## P2S3 (P2_1/c), scheme: MBD, parts: layers
HSE06+MBD (on r2SCAN+rVV10's structures) results
HSE06+MBD exfoliation energy: 9.90 meV/Å^2